Simulation summary

one-shot HSE06 on r2SCAN+rVV10 orbitals and geometries gives a t-ZrO2 (110) slab in vacuum (P42/nmc, 2 cation layers) (indexed on a 3.6 × 3.6 × 5.2 Å cell, bare, held to its symmetry) (remark: not checked against measurements; keeps its phase only while its symmetry is held; the k-mesh can miss a band edge) an E_vac − E_CBM(bulk) averaged over both faces of 2.43 eV.
HSE06 on r2SCAN+rVV10 geometries gives a free-standing (100) film of 4 cation layers cut from antipolar orthorhombic (Pbca) Hf0.5Zr0.5O2 (indexed on a 10.0 × 5.2 × 5.1 Å cell, Hf and Zr in alternate planes, bare) (remark: not checked against measurements; the k-mesh can miss a band edge) an E_vac − E_CBM(bulk) averaged over both faces of 2.97 eV.
r2SCAN+rVV10 predicts that a free-standing TiO2(110) thin film (rutile, P42/mnm, 4 cation layers) (2×1 cell, with 1 NH3 taken up on each face per 38 Å² cell) (remark: not checked against measurements; sensitive to the arrangement of H; the k-mesh can miss a band edge) has an E_vac − E_CBM(bulk) averaged over both faces of 3.40 eV.
one-shot HSE06 on r2SCAN+rVV10 orbitals and geometries predicts that a t-HfO2 (001) slab in vacuum (P42/nmc, 2 cation layers) (indexed on a 3.6 × 3.6 × 5.2 Å cell, bare, held to its symmetry) (remark: not checked against measurements; keeps its phase only while its symmetry is held; the k-mesh can miss a band edge) has an E_vac − E_CBM(bulk) averaged over both faces of 2.00 eV.